First-principles data

MgSiNi3 (Pm-3m)
functional: DFT-PBE
electronic density of states near the Fermi level (within about 0.2 eV): 0.605 states/eV per atom
elastic constant C11: 270.4 GPa
elastic constant C12: 20.96 GPa
elastic constant C44: -6.05 GPa
Drude ħω_p (rms average over x, y and z): 3.687 eV
direction-averaged ρλ: 15.01 10⁻¹⁶ Ω m²

In (Fm-3m)
functional: DFT (r2SCAN)
electronic density of states near the Fermi level (within about 0.2 eV): 0.449 states/eV per atom
average Fermi velocity: 14.98 10⁵ m/s
elastic constant C11: 41.67 GPa
elastic constant C12: 42.13 GPa
elastic constant C44: 7.05 GPa

MoReS4 (#187), under 6 GPa pressure
functional: r2SCAN+rVV10
electronic density of states near the Fermi level (within about 0.2 eV): 0.443 states/eV per atom

HfTiB2 (#26), [100] axis strained by +2%, remaining dimensions unchanged
functional: rSCAN
electronic density of states near the Fermi level (within about 0.2 eV): 0.450 states/eV per atom

GaVC2 (#156)
functional: RPBE
electronic density of states near the Fermi level (within about 0.2 eV): 0.281 states/eV per atom

B2 PdMg
functional: DFT (r2SCAN)
electronic density of states near the Fermi level (within about 0.2 eV): 0.412 states/eV per atom

Hf2MoNb2N5 (#107), lattice parameters set to Hf2ZrNb2N5 values
functional: DFT-PBE
electronic density of states near the Fermi level (within about 0.2 eV): 0.429 states/eV per atom

PtAgCuAl (#47), +2.4% [001] uniaxial strain
functional: DFT-PBEsol
electronic density of states near the Fermi level (within about 0.2 eV): 0.372 states/eV per atom

SbB3N4 (#25), lattice parameters set to AlB3N4 values
functional: rev-vdW-DF2
electronic density of states near the Fermi level (within about 0.2 eV): 0.354 states/eV per atom

VSnSe4 (#164), +1.5% [11-20] uniaxial strain
functional: DFT (r2SCAN)
electronic density of states near the Fermi level (within about 0.2 eV): 0.313 states/eV per atom
spin polarisation of the electronic states near the Fermi level: 58.04 %
maximum local spin moment: 1.533 μB

SrZn2Ga2 (P4/nmm)
functional: rSCAN
electronic density of states near the Fermi level (within about 0.2 eV): 0.331 states/eV per atom

Hf3P2S3 (P-62m), +3.6% uniaxial strain along [11-20], other dimensions held
functional: r2SCAN+rVV10
electronic density of states near the Fermi level (within about 0.2 eV): 0.126 states/eV per atom

SnMoS4, nanosheet
functional: DFT-PBEsol
electronic density of states near the Fermi level (within about 0.2 eV): 0.393 states/eV per atom

Co2PtAl (#47), (100) in-plane biaxial strain of +1.6%
functional: DFT-PBE
electronic density of states near the Fermi level (within about 0.2 eV): 1.218 states/eV per atom
average Fermi velocity: 2.255 10⁵ m/s
spin polarisation of the electronic states near the Fermi level: -67.52 %
maximum local spin moment: 1.242 μB

TaVCN (#160), lattice parameters set to TaNbCN values
functional: DFT-PBEsol
electronic density of states near the Fermi level (within about 0.2 eV): 0.504 states/eV per atom
average Fermi velocity: 4.078 10⁵ m/s

BiTaTe4 (#166)
functional: DFT-PBE
electronic density of states near the Fermi level (within about 0.2 eV): 0.661 states/eV per atom